r2SCAN+rVV10 predicts that the reaction O-Ta(NtBu)(NMe2)2* + H2O → O-Ta(NtBu)(NMe2)(OH)* + HNMe2 (co-reactant's ligand exchange; following O-H* + Ta(NtBu)(NMe2)3 → O-Ta(NtBu)(NMe2)2* + HNMe2; the grafted Ta is bonded to one O of the surface) on (101) face of α-cristobalite (SiO₂) bearing 4.9 single silanols (≡Si–OH) per square nanometre (cell area 1.63 nm²) (remark: not checked against measurements) has an adsorption energy prior to reaction (negative values indicate binding) of -0.68 eV, a net energy change from isolated reactants to isolated products of -0.22 eV, an energy of the separated products relative to the separated reactants for the best site identified of -0.46 eV, an energy of the adsorbed products relative to the separated reactants, prior to desorption of -0.84 eV and a gaseous product desorption energy of 0.62 eV.